At the r2SCAN meta-GGA level, the (110) face of CdBeSi2As4 [I-4, #82] (top layer As, then BeSi, from the bulk band edges) shows an ionization energy of 5.40 eV.
According to r²SCAN+rVV10, the (01-12) face of Gd2(C3H2O6)3·6H2O [R32, #155] (top layer O (out of HO), then C, H (out of HO) and CHO, from the bulk band edges) has an ionization energy of 7.36 eV.